Simulation summary

TASK run on monoclinic ordered Ba0.5Sr0.5MgO4 (space group C2, #5), 1 + 1 superlattice finished: electron effective mass = 1.47 m_e
r²SCAN run on orthorhombic ordered AlSe0.5S0.5 (space group Cmme, #67), 2 + 2 superlattice finished: electron effective mass = 0.43 m_e
HSE run on 3C-SiC (space group F-43m) finished: electron effective mass = 0.28 m_e [lab value: electron mass 0.32 m_e (3C, conductivity)]
mBJ run on ZnGa2Se2S2 (space group Cmm2), 1 + 1 superlattice finished: electron effective mass = 0.26 m_e
mBJ run on trigonal Cs6TeSe5 (space group P31m, #157) (remark: doubtful) finished: electron effective mass = 0.52 m_e
MVS run on monoclinic BiIn2Cd2SbSe2 (space group Pm, #6), 1 + 1 superlattice finished: electron effective mass = 0.09 m_e
r²SCAN run on rhombohedral RhNaSe2 (space group R-3m, #166) finished: electron effective mass = 0.31 m_e
r2SCAN+D3(BJ) run on tetragonal ordered ZnSe0.5S0.5 (space group P-4m2, #115), 1 + 1 superlattice finished: electron effective mass = 0.17 m_e
BEEF-vdW run on monoclinic MgSrBa2Se2S2 (space group P2/m, #10), 2 + 2 superlattice finished: electron effective mass = 0.47 m_e
HSE run on monoclinic Al2AgS3Br (space group Cm, #8) finished: electron effective mass = 0.27 m_e
GGA-PBEsol run on tetragonal ordered CuAl0.5Ga0.5Te2 (space group I-4, #82), 1 + 1 superlattice (remark: doubtful) finished: electron effective mass = 0.20 m_e
r²SCAN run on InAl2GaAsPSb2 (space group P1), 1 + 1 superlattice (remark: doubtful) finished: electron effective mass = 0.18 m_e
SG4 run on monoclinic AuAgLa2O4 (space group P2, #3), 2 + 2 superlattice finished: electron effective mass = 0.55 m_e
GGA-PBEsol run on wurtzite gallium arsenide (space group P6_3mc, #186) finished: electron effective mass = 0.03 m_e [lab value: GaAs (zinc blende, F-43m): electron mass 0.067 m_e (0 K)]
r²SCAN run on rhombohedral Zn5CdS6 (space group R3, #146) finished: electron effective mass = 0.19 m_e
HSE run on RbScSeS (space group Pm), 1 + 1 superlattice (remark: doubtful) finished: electron effective mass = 0.68 m_e
LDA run on rhombohedral ordered Cd0.5Hg0.5CN2 (space group R-3m, #166), 1 + 1 superlattice finished: electron effective mass = 0.64 m_e
r²SCAN run on cubic ReSSe (space group F-43m, #216) finished: electron effective mass = 0.42 m_e
HSE run on tetragonal SrBaOTe (space group P4/nmm, #129), 1 + 1 superlattice finished: electron effective mass = 0.36 m_e
GGA-PBEsol run on tetragonal ordered KZn0.5Cd0.5F3 (space group P4/mmm, #123), 1 + 1 superlattice finished: electron effective mass = 0.45 m_e
rMS-RPBEl run on hexagonal ZnRbP (space group P6_3/mmc, #194) finished: electron effective mass = 0.14 m_e
AM05 run on triclinic ordered CuIn0.5Al0.5STe0.5Se0.5 (space group P1, #1), 1 + 1 superlattice finished: electron effective mass = 0.13 m_e
GGA-PBEsol run on orthorhombic ordered PbSbO2I0.5Cl0.5 (space group Amm2, #38) finished: electron effective mass = 0.32 m_e
HSE run on CuCNS (space group P63mc) finished: electron effective mass = 0.79 m_e